DFT results

Compound	Space group	System	Theory	Resistivity–mean free path product for transport along a, constant-λ approximation [×10⁻¹⁶ Ω m²]	ρλ along the b axis at constant λ [×10⁻¹⁶ Ω m²]	(ρ₀λ)_c, constant mean free path [×10⁻¹⁶ Ω m²]	Product of bulk resistivity and electron mean free path ρ_0λ (constant λ, conductivity averaged over directions) [×10⁻¹⁶ Ω m²]
OsLuB2	Pnma	r2SCAN-relaxed structure, b < a < c	HSE	35.9	42.4	43.7	40.4